Calculated properties

DFT (PBEsol) predicts that tetragonal NbZr$_{5}$N$_{6}$ in P4/mmm has a softest optical mode frequency at q = 0 (negative if unstable) of 91.97 cm⁻¹. PET-MAD-S 1.6 (machine-learned potential) gives Na2AcYS4 in P2/m (at 3 GPa) a softest optical mode frequency at q = 0 (negative if unstable) of 59.66 cm⁻¹.